Crystal; Symmetry; System; Theory; VBM depth below vacuum [eV]
triclinic AuGaTe₃(110) surface; P1̄; thickness t = 13.3 Å; mTASK; 5.10
titanium trisulphide; -; ultrathin sheet; GGA-PBEsol; 5.39